Compound  System  Method  Remark  Length of the breaking Ni-O bond in the transition state [angstrom]  Magnitude of the TS imaginary frequency with the slab atoms held fixed [1/cm]  q_ads(TS), net Bader charge [e]  ΔZPE‡ (forward) [eV]
reaction Ni(CH3C(O)CHC(CH2)O)(acac)* → Ni(acac)* + CH3C(O)CHC(CH2)O* on Ni/Si-terminated NiSi(010) (axes b < a < c)  acac: acetylacetonate  rev-vdW-DF2  the surface itself rearranges; a lower path, on which other bonds change too, may exist  2.08  95  -2.21  -0.03